First-principles data

Q: What does HSE06 give for Ba3La3YO9 (R3) (remark: doubtful: it includes the strain energy of another functional's geometry)?
A: The mixing energy relative to Ba3Y4O9 and Ba3La4O9 in the R3 structure is 17.55 meV/atom.